crystal & symmetry & functional & reflectivity for light of wavelength 450 nm [%] & reflectivity for light of wavelength 550 nm [%] & reflectivity for light of wavelength 633 nm [%] & reflectivity for light of wavelength 650 nm [%] \\
\hline
monoclinic GaLa$_2$Sn$_2$ & C2/m, #12 & r2SCAN meta-GGA & 49 & 49 & 50 & 50 \\
tetragonal Pd$_2$Sn$_2$Y & I4/mmm, #139 & r2SCAN meta-GGA & 37 & 41 & 50 & 53 \\
ScPt9Ga2 & P4/mmm & r2SCAN meta-GGA & 66 & 61 & 54 & 53 \\
rhombohedral Co$_2$Ir$_3$ & R$\bar{3}$m, #166 & r2SCAN meta-GGA & 68 & 74 & 77 & 77 \\
hexagonal LaMg$_3$Pd$_2$ & P6/mmm, #191 & r2SCAN meta-GGA & 52 & 62 & 67 & 69 \\
tetragonal Ga$_4$Mg$_5$Sn & P4/mmm, #123 & r2SCAN meta-GGA & 79 & 69 & 83 & 83 \\
orthorhombic PRu$_2$Sn & Pmmn, #59 & r2SCAN meta-GGA & 43 & 44 & 46 & 46 \\
tetragonal Si$_3$Zr$_5$ & I4/mcm, #140 & r2SCAN meta-GGA & 46 & 43 & 45 & 46 \\
tetragonal NbSb$_2$Sn$_2$Ti & P4mm, #99 & r2SCAN meta-GGA & 55 & 51 & 51 & 51 \\
tetragonal Ir$_5$Mo$_4$Zn & P4/mmm, #123 & r2SCAN meta-GGA & 63 & 62 & 62 & 62 \\
WRuIr2 & Ama2 & r2SCAN meta-GGA & 62 & 60 & 57 & 58 \\
tetragonal Ga$_3$La$_2$RhZn$_4$ & P$\bar{4}$m2, #115 & r2SCAN meta-GGA & 52 & 57 & 60 & 61 \\
orthorhombic AuBi$_2$Sr & Cmcm, #63 & r2SCAN+rVV10 & 51 & 52 & 51 & 51 \\
orthorhombic AgCu$_2$Y$_6$ & Immm, #71 & r2SCAN meta-GGA & 53 & 54 & 59 & 59 \\
monoclinic AuNbPd$_4$ & C2/m, #12 & r2SCAN meta-GGA & 62 & 58 & 60 & 60 \\
cubic CoGaSc$_2$ & Fm$\bar{3}$m, #225 & r2SCAN meta-GGA & 48 & 49 & 50 & 49 \\
tetragonal FeRuV$_2$ & P4/mmm, #123 & r2SCAN meta-GGA & 62 & 56 & 55 & 55 \\
orthorhombic GaGeMg$_2$ & Amm2, #38 & r2SCAN meta-GGA & 65 & 52 & 46 & 45 \\
orthorhombic AlCa$_3$Pt$_3$ & Cmcm, #63 & r2SCAN meta-GGA & 37 & 47 & 58 & 61 \\
monoclinic Ba$_2$Ge$_2$Sr & C2/c, #15 & r2SCAN meta-GGA & 49 & 41 & 40 & 40 \\
monoclinic Ag$_3$Br$_2$Cl$_6$Th & C2/m, #12 & r2SCAN+rVV10 & 11 & 10 & 8 & 8 \\
tetragonal InMn$_4$Ti$_5$ & P4/mmm, #123 & r2SCAN meta-GGA & 51 & 53 & 53 & 53 \\
tetragonal Ir$_3$PY & I4mm, #107 & r2SCAN meta-GGA & 54 & 53 & 57 & 58 \\
monoclinic BiLa$_6$Se$_5$ & C2/m, #12 & r2SCAN+rVV10 & 24 & 23 & 13 & 13 \\